DFT results

At the transition-state theory on PBEsol level, a single Co adatom on two layers of pseudomorphic Ni on Cu(111) (remark: not checked against measurements; the added element's arrangement is assumed) shows a surface-diffusion hop rate per path, lowest-barrier direction, 25 °C of 1.8e+10 s⁻¹ and a surface-diffusion hop rate per path, lowest-barrier direction, 100 °C of 5.1e+10 s⁻¹.